DFT results

1. CdCl2, ultrathin sheet, two monolayers in the same orientation, chlorine above cadmium: SCAN E_vac − E_VBM 8.4 eV
2. InSe, ultrathin sheet, 2L, parallel orientation, Se eclipsing Se: HSE06@PBE E_vac − E_VBM 6.1 eV
3. SnS2, ultrathin sheet: optB88-vdW E_vac − E_VBM 7.0 eV
4. CrPCl, ultrathin sheet: LDA (remark: doubtful) E_vac − E_VBM 6.3 eV
5. Bi2SeTe2, sheet, two layers, turned 180°, Te over Se: HSE06@PBE (remark: doubtful) E_vac − E_VBM 6.0 eV
6. SnSb2Te4, ultrathin sheet, two monolayers in the same orientation, tellurium above antimony: LDA E_vac − E_VBM 5.0 eV
7. GaS, ultrathin sheet, 2L, parallel orientation, S eclipsing S: rev-vdW-DF2 E_vac − E_VBM 6.2 eV
8. ordered In0.5Ga0.5S, ultrathin sheet, 2L, θ = 180°, S atop S: PBE+rVV10L (remark: doubtful) E_vac − E_VBM 6.4 eV
9. WS2, ultrathin sheet: rev-vdW-DF2 E_vac − E_VBM 5.9 eV
10. MoSe2, ultrathin sheet: PBE E_vac − E_VBM 5.3 eV
11. SbGaSe2S, ultrathin sheet: LDA (remark: doubtful) E_vac − E_VBM 5.5 eV
12. Bi2Te2S, ultrathin sheet: r2SCAN+D3(BJ) E_vac − E_VBM 5.6 eV
13. BiSbSe3, ultrathin sheet, 180°-twisted bilayer with Se directly above non-interfacial Se: vdW-DF-C09 (remark: doubtful) E_vac − E_VBM 5.4 eV
14. ScSbSeTe2, ultrathin sheet, bilayer, one layer rotated by 180°, Se directly above Sc: PBE+D3(BJ) (remark: doubtful) E_vac − E_VBM 5.6 eV
15. GeBiSbTe4, ultrathin sheet, two monolayers in the same orientation, tellurium above germanium: r2SCAN+rVV10 (remark: doubtful) E_vac − E_VBM 5.4 eV
16. InGaSeTe, ultrathin sheet: PBE0@PBE (remark: doubtful) E_vac − E_VBM 5.6 eV
17. SnBiSbS4, ultrathin sheet: r2SCAN (remark: doubtful) E_vac − E_VBM 6.0 eV
18. WTe2, ultrathin sheet, bilayer, 0° twist, Te at the hollow site: LDA (remark: doubtful) E_vac − E_VBM 4.9 eV
19. WSe2, sheet, two layers, turned 180°, Se over a hollow: rev-vdW-DF2 E_vac − E_VBM 5.3 eV
20. PbBi2Te4, ultrathin sheet, two monolayers in the same orientation, tellurium above bismuth: LDA E_vac − E_VBM 5.3 eV
21. Cr2Se2Te, ultrathin sheet, bilayer, one layer rotated by 180°, Te directly above Se: r2SCAN+rVV10 (remark: doubtful) E_vac − E_VBM 5.6 eV
22. ZrAsBr, ultrathin sheet, 2L, θ = 180°, As atop As: r2SCAN (remark: doubtful) E_vac − E_VBM 4.6 eV
23. WSSe, ultrathin sheet, bilayer, one layer rotated by 180°, S directly above W: LDA (remark: doubtful) E_vac − E_VBM 4.6 eV
24. SnBiSbTe4, ultrathin sheet, 2L, θ = 180°, Te atop Te: optB88-vdW (remark: doubtful) E_vac − E_VBM 5.3 eV